Calculated properties

a-InGaZnO4 (low density, 5.53 g/cc), In atom (neighbours O at 2.07, 2.17, 2.20, 2.24 and 2.32 Å; nearest metal Ga at 3.09 Å; 2.11 Å from the defect) at an O vacancy (charge +1; the missing O was bonded to 2 In and 2 Ga; nearest metals Ga at 1.9 Å, In at 2.1 Å, Ga at 2.5 Å, In at 2.6 Å and Ga at 3.4 Å) by HSE06 on r2SCAN geometries (remark: a learned potential made the glass; this form is never the stable one in HSE06) -> Ns↑ − Ns↓ in the atom's PAW sphere 0.038 electrons, p component of the local spin magnetization in the PAW sphere 0.027 electrons, d-projected spin population within the atomic PAW sphere 0.012 electrons